Computed values

Compound	System	Functional	Remark	Thermochemical threshold Eth(0 K) [eV]
gas-phase ion-pair dissociation e⁻ + POBr3 → PBr3⁺ + O⁻ + e⁻	-	B2GP-PLYP-D3(BJ)//ωB97X-D3(BJ)	not checked against measurements	12.94
the gas-phase dissociative electron attachment e⁻ + BeMe2 → BeMe + CH3⁻	-	CCSD(T)//ωB97X-D3(BJ)	not checked against measurements	3.95
gas-phase dissociative electron attachment e⁻ + MoCl2(OEt) → MoCl(OEt) + Cl⁻	-	r²SCAN-D4//ωB97X-D3(BJ)	not checked against measurements	0.72
dissociative electron capture by gaseous CF3CH2OH to give OCH2CF3 + H⁻	parent molecule: 2,2,2-trifluoroethanol	PBE0-D3(BJ)//ωB97X-D3(BJ)	not checked against measurements	3.73
gas-phase ion-pair formation e⁻ + tBuF → tBu⁺ + F⁻ + e⁻	parent molecule: tert-butyl fluoride	CCSD(T)//ωB97X-D3(BJ)	not checked against measurements	8.44
dissociative electron capture by gaseous Si(SiH3)Cl to give Si(SiH3) + Cl⁻	-	B2GP-PLYP-D3(BJ)//ωB97X-D3(BJ)	not checked against measurements	0.75
gas-phase ion-pair dissociation e⁻ + NbO(OH)2 → Nb(OH)2⁺ + O⁻ + e⁻	-	r²SCAN-D4//ωB97X-D3(BJ)	not checked against measurements	13.25
the gas-phase dissociative electron attachment e⁻ + BCl2(OSiH3) → BCl2 + SiH3O⁻	-	CCSD(T)//ωB97X-D3(BJ)	not checked against measurements	3.19
gas-phase dissociative electron attachment e⁻ + BH2(SMe) → BH(SMe) + H⁻	-	B2GP-PLYP-D3(BJ)//ωB97X-D3(BJ)	not checked against measurements	3.82
gas-phase DEA channel MoO2Cl2(py) + e⁻ → O⁻ + MoOCl2(py)	py: pyridine	r²SCAN-D4//ωB97X-D3(BJ)	not checked against measurements; a ground state's spin is unsure	4.37
gas-phase dissociative ionization e⁻ + EtSH → CH2SH + CH3⁺ + 2 e⁻	parent molecule: ethanethiol	ωB97M-V//ωB97X-D3(BJ)	not checked against measurements	13.28
gas-phase ion-pair formation e⁻ + c-C3F6 → C3F5⁺ (SMILES F[C]1C(F)(F)C1(F)F) (rearranged) + F⁻ + e⁻	parent molecule: hexafluorocyclopropane	PBE0-D3(BJ)//ωB97X-D3(BJ)	not checked against measurements	8.22